DFT results

r2SCAN+rVV10 gives the reaction Hhfac → C5HF6O2* + H* (by C-H scission; Hhfac = hexafluoroacetylacetone (enol)) on bare Mo(110) slab (1.12 nm² cell) a transition-state Bader charge of the reacting Mo atom of 0.40 e, a transition-state Bader charge of the reacting C atom of -0.45 e and a transition-state Bader charge of the reacting H atom of -0.14 e.